At the r²SCAN+rVV10//rev-vdW-DF2 level, the reaction RuCp2* + O* → Ru(cyclo[CCHCHCHCH])(Cp)* + OH* on Ru(0001) precovered with 10.1 O per nm² (1.59 nm² cell) (remark: the same calculation in rev-vdW-DF2 missed its lab check on clean surfaces' barriers; the clean surface was searched harder than the layer; it binds differently on the clean surface; the clean surface's cell may differ in width) shows a change in transition-state energy from the clean surface, with both energies relative to the gas of 1.49 eV. According to rev-vdW-DF2, the reaction HCOOH* → HCO* + OH* on Mo(110) precovered with 7.1 F per nm² (1.12 nm² cell) (remark: this method missed its lab check on clean surfaces' barriers; the barrier may be too high, as the path starts above the reactants' lowest state; the layer rearranges into a higher form than its reference, and a lower one may exist) has a change in transition-state energy from the clean surface, with both energies relative to the gas of 0.56 eV.